{"compound": "RbY2TlSe4", "space_group": "P-6m2", "method": "r²SCAN", "static dielectric constant": 14.0}
{"compound": "CaMgPO4F", "space_group": "C2/c", "method": "r²SCAN+D4", "static dielectric constant": 12.9}
{"compound": "tetragonal LiNaCs2Te2", "space_group": "No. 115", "method": "r²SCAN", "static dielectric constant": 9.2}
{"compound": "trigonal ZnCdMgO3", "space_group": "No. 164", "system": "-3% uniaxial strain along [0001]", "method": "r²SCAN+D4", "static dielectric constant": 16.0}
{"compound": "orthorhombic AgYSSe", "space_group": "No. 35", "system": "+0.75% uniaxial strain along [010]", "method": "r²SCAN+D3(BJ)-ATM", "remark": "doubtful", "static dielectric constant": 17.1}
{"compound": "tetragonal Na2Rb2STe", "space_group": "No. 99", "method": "PBEsol", "static dielectric constant": 9.5}
{"compound": "monoclinic KHO", "space_group": "No. 4", "method": "r²SCAN", "static dielectric constant": 7.7}
{"compound": "cubic Sr4PoS3", "space_group": "No. 221", "method": "PBEsol", "static dielectric constant": 16.2}
{"compound": "orthorhombic GaLu3O6", "space_group": "No. 36", "system": "at 12 GPa", "method": "PBEsol", "static dielectric constant": 12.0}
{"compound": "rhombohedral NiBaF6", "space_group": "No. 148", "method": "PBEsol", "static dielectric constant": 11.2}
{"compound": "YInSbAsO8", "space_group": "I-4m2", "method": "PBEsol", "static dielectric constant": 18.6}
{"compound": "hexagonal PdBaO3", "space_group": "No. 186", "method": "PBEsol", "static dielectric constant": 14.9}
{"compound": "triclinic Nb5TaNa2O16", "space_group": "No. 1", "method": "r²SCAN", "static dielectric constant": 25.1}
{"compound": "hexagonal MgBaBO3F", "space_group": "No. 174", "method": "r²SCAN", "static dielectric constant": 8.4}
{"compound": "tetragonal YBaSe2F", "space_group": "No. 123", "system": "-3% biaxial strain in the (001) plane", "method": "r²SCAN", "static dielectric constant": 22.3}
{"compound": "monoclinic In2CdTe2Se2", "space_group": "No. 5", "method": "PBEsol", "remark": "doubtful", "static dielectric constant": 12.8}
{"compound": "tetragonal MgBaO2", "space_group": "No. 129", "method": "PBEsol", "static dielectric constant": 22.0}
{"compound": "tetragonal GaInLi2S4", "space_group": "No. 82", "method": "PBEsol", "static dielectric constant": 8.0}
{"compound": "orthorhombic InCd2NaSe2S2", "space_group": "No. 42", "method": "r²SCAN", "static dielectric constant": 8.5}
{"compound": "CuInGeS4", "space_group": "I-4", "system": "on the lattice of CuInSiS4", "method": "PBEsol", "remark": "doubtful", "static dielectric constant": 10.7}
{"compound": "monoclinic ZnAgRbS2", "space_group": "No. 15", "method": "r²SCAN", "static dielectric constant": 13.3}
{"compound": "tetragonal Ga4CN2O", "space_group": "No. 121", "system": "on the lattice of Al4CN2O", "method": "r²SCAN", "static dielectric constant": 9.9}
{"compound": "Sr4TeSe3", "space_group": "R-3m", "method": "r²SCAN", "static dielectric constant": 10.6}
{"compound": "tetragonal PbAgSeF", "space_group": "No. 129", "method": "PBEsol", "static dielectric constant": 67.2}